DFT results

W3Cr (#225) by HSE06 hybrid DFT → bulk modulus B 311 GPa
Ta3Ru4Cu (#47), +1.5% uniaxial strain along [001] by MACE-MPA-0 (machine-learned potential) (remark: without LO-TO splitting) → highest Γ-point phonon frequency 221 1/cm
Eu2PdCuP2 (P-6m2), on the lattice of Ca2PdCuP2 by DFT (PBEsol) → net magnetic moment μ 2.25 μB per atom
Pt2LiB (#164) by r2SCAN meta-GGA → electronic DOS in a window of about ±0.2 eV centered on the Fermi energy 0.228 states/eV per atom, average v_F 6.530 10⁵ m/s, Drude ħω_p (rms average over x, y and z) 4.916 eV, unscreened plasma energy in the basal plane 5.393 eV, c-axis unscreened plasma energy 3.785 eV, direction-averaged ρλ 17.04 10⁻¹⁶ Ω m²
CdHgZn2Se4 (#156), at 2 GPa by HSE06 hybrid DFT (remark: without LO-TO splitting) → highest Γ-point phonon frequency 235 1/cm
Ta2W3Nb2 (#166) by PET-MAD-S 1.6 (machine-learned potential) → Voigt–Reuss–Hill shear modulus 62.07 GPa, Young's modulus (Voigt–Reuss–Hill average) 166.1 GPa, elastic modulus C11 261.2 GPa, elastic modulus C12 130.2 GPa, elastic modulus C13 124.2 GPa, elastic modulus C33 259.2 GPa
NbTiS3Te (#156) by rVV10 → formation energy per atom -1.05 eV per atom
Mo2ZrN (#65) by HSE06 hybrid DFT → formation energy per atom -0.41 eV per atom